Calculated properties

rev-vdW-DF2 run on monoclinic NbTe2 (C2/m), (010) surface, 3.6 Å film finished: average DOS within approximately ±0.2 eV of the Fermi level = 0.893 states/eV per atom
PBE+U run on TiSiO4 (I-4m2, No. 119), under -1.5% of biaxial strain in the (001) plane (on the ordered crystal's own axes) finished: calculated width of the largest electronic gap close to E_F = 4.224 eV, calculated gap between the highest occupied and lowest unoccupied levels = 4.224 eV